amorphous SiO2 surface bearing 4.1 OH groups per nm², diethyl disulfide adsorbed, 1.45 nm² cell | HSE06-D3(BJ)//r2SCAN+rVV10 (remark: not checked against measurements; one patch of a glass that a learned potential made; the slab has a lower form) | molecular ΔE_ads (negative for binding): -1.19 eV
amorphous Al2O3 surface bearing 7.2 OH groups per nm², Mo(CO)6 adsorbed on a full inhibitor layer of iodoethane (bound by EtI + H* → C2H5* + HI; 4.5 per nm²), less one molecule per cell,, 1.11 nm² cell | ωB97M-V//r2SCAN+rVV10 (remark: not checked against measurements; one patch of a glass that a learned potential made; the slab has a lower form) | molecular ΔE_ads (negative for binding): -0.65 eV
bare (110) face of tungsten, triethylaluminium adsorbed on a full inhibitor layer of (dimethylamino)trimethylsilane (bound by SiMe3(NMe2) → SiC5H14N* + ½ H2; 2.0 per nm²), less one molecule per cell,, 1.48 nm² cell | optB88-vdW//r2SCAN+rVV10 (remark: not checked against measurements) | molecular ΔE_ads (negative for binding): -2.29 eV
bare (0001) face of ruthenium, MoCl5 adsorbed on a full inhibitor layer of butanal (bound by butanal → C4H7O* + ½ H2; 3.8 per nm²), less one molecule per cell,, 1.57 nm² cell | optB88-vdW//r2SCAN+rVV10 (remark: not checked against measurements; the inhibitors move aside, over an unknown barrier) | molecular ΔE_ads (negative for binding): -3.72 eV
bare (110) face of molybdenum, bis(cyclopentadienyl)dihydridomolybdenum adsorbed on a full inhibitor layer of (dimethylamino)trimethylsilane (bound by SiMe3(NMe2) → SiC5H14N* + ½ H2; 2.0 per nm²), less one molecule per cell,, 1.54 nm² cell | rev-vdW-DF2//r2SCAN+rVV10 (remark: not checked against measurements) | molecular ΔE_ads (negative for binding): -2.43 eV
amorphous Si3N4 with 4.3 NH2 and 4.3 NH per nm², Mo(CO)6 adsorbed on a full inhibitor layer of acetic acid (bound by AcOH + NH2* → C2H3O2* + NH3; 4.3 per nm²), 1.16 nm² cell | r2SCAN+rVV10 (remark: not checked against measurements; one patch of a glass that a learned potential made; the slab has a lower form) | molecular ΔE_ads (negative for binding): -0.62 eV
bare Cu(111), H2O adsorbed on a full inhibitor layer of acetic acid (bound by AcOH → C2H3O2* + ½ H2; 6.7 per nm²), 1.48 nm² cell | RPBE//r2SCAN+rVV10 (remark: r2SCAN+rVV10 missed its lab check on layers' densities and losses; includes a rearrangement of the surface) | molecular ΔE_ads (negative for binding): 0.70 eV
bare TiN(100) slab, tetrakis(ethylmethylamido)hafnium adsorbed, 1.16 nm² cell | r2SCAN+rVV10 (remark: not checked against measurements; crowded by its periodic images) | molecular ΔE_ads (negative for binding): -2.88 eV
amorphous HfO2 surface bearing 6.7 OH groups per nm², HfCl4 adsorbed on a full inhibitor layer of (dimethylamino)trimethylsilane (bound by SiMe3(NMe2) + H* → SiC3H9* + C2H7N; 2.5 per nm²), less one molecule per cell,, 1.19 nm² cell | ωB97M-V//r2SCAN+rVV10 (remark: not checked against measurements; includes a rearrangement of the surface; one patch of a glass that a learned potential made) | molecular ΔE_ads (negative for binding): -2.61 eV